crystal; space group; system; functional; electronic density of states near the Fermi level (within about 0.4 eV) [states/eV per atom]
Sn5InAu3Ni3; #156; v_Au (q = 0) defect (site 1 of 3), 36-atom cell; mBEEF; 0.444